a-HfO2 with a surface OH coverage of 6.7 per nm², reaction Hf(NMe2)4 → HfC8H24N4(H)* (in which the surface's O-H bond parts, with what it took from the surface in brackets; Hf(NMe2)4 = tetrakis(dimethylamido)hafnium) at a full inhibitor layer of 1-hexyne (bound by BuCCH + OH* → C6H9* + H2O; 5.0 per nm²), less one molecule per cell,, surface cell area 1.19 nm² by ωB97M-V//r2SCAN+rVV10 (remark: not checked against measurements; one patch of a glass that a learned potential made) => reaction energy (from the separated reactants to the adsorbed products) -1.34 eV
clean (100) surface of TiN, reaction [C8H17S]* + MoO2Cl2 → Cl* + [C8H17S]MoO2Cl* at a full inhibitor layer of 1-octanethiol (bound by OctSH → C8H17S* + ½ H2; 5.6 per nm²), less one molecule per cell,, surface cell area 1.78 nm² by optB88-vdW//r2SCAN+rVV10 (remark: not checked against measurements; in the adsorbed product the ligand only bridges to the surface; other bonds change too; the reference layer relaxed to a lower form) => reaction energy (from the separated reactants to the adsorbed products) -2.36 eV
a-SiO2 with a surface OH coverage of 4.1 per nm², reaction O-[C3H9Si]* + NiCp2 → O-Ni(C5H5)* + [C3H9Si]C5H5 (NiCp2 = bis(cyclopentadienyl)nickel) at a full inhibitor layer of (dimethylamino)trimethylsilane (bound by SiMe3(NMe2) + H* → SiC3H9* + C2H7N; 2.8 per nm²), less one molecule per cell,, surface cell area 1.45 nm² by r2SCAN+rVV10 (remark: an unconfirmed saddle; one patch of a glass that a learned potential made; the slab has a lower form) => Bader charge of the reacting O atom at the transition state -1.63 e, Bader charge of the reacting Si atom at the transition state 2.93 e, Bader charge of the reacting Ni atom at the transition state 0.89 e, Bader charge of the reacting C atom at the transition state -0.47 e
bare W(110), reaction [C3H5O]* + Hf(NMe2)4 → NMe2* + [C3H5O]Hf(NMe2)3* (Hf(NMe2)4 = tetrakis(dimethylamido)hafnium) at a full inhibitor layer of acetone (bound by acetone → C3H5O* + ½ H2; 4.7 per nm²), less one molecule per cell,, 1.48 nm² cell, gas at 10 Pa by transition-state theory on optB88-vdW//r2SCAN+rVV10 (remark: not checked against measurements; an unconfirmed saddle; the product can fall back, so it assumes a further step that takes 1 s; with estimated vibrations) => log10 of the net rate per site in s⁻¹, ignoring competing reactions (150 °C) -15.4, log10 of the net rate per site in s⁻¹, ignoring competing reactions (250 °C) -16.2, log10 of the net rate per site in s⁻¹, ignoring competing reactions (350 °C) -16.8